AgMoF6 (P-1)
functional: r2SCAN+U
mean atomic volume: 15.5 Å^3/atom

La3FeGe2 (Pnma)
functional: r2SCAN
mean atomic volume: 27.0 Å^3/atom

BaAuZn₁₁ (C2/m)
functional: r2SCAN
mean atomic volume: 17.0 Å^3/atom

C₁₁H₁₉NO₈ (P2₁)
functional: r2SCAN+rVV10
mean atomic volume: 8.2 Å^3/atom